DFT results

The reaction O-H* + Ru(tmm)(CO)3 → O-Ru(CO)3(tmm·H)* (Ru(tmm)(CO)3 = tricarbonyl(trimethylenemethane)ruthenium) at a full inhibitor layer of acetic acid (bound by AcOH + OH* → C2H3O2* + H2O; 3.4 per nm²) on amorphous SiO2 with 4.1 OH per nm² (1.45 nm² cell) was studied in optB88-vdW//r2SCAN+rVV10 (remark: not checked against measurements; an unconfirmed saddle; one patch of a glass that a learned potential made; the slab has a lower form), where its saddle-point energy relative to the isolated reactants equals 0.94 eV, its barrier height measured from the adsorbed state equals 1.73 eV and its inhibitor-induced shift in transition-state energy (inhibited minus uninhibited surface, each at its best site) equals 1.04 eV.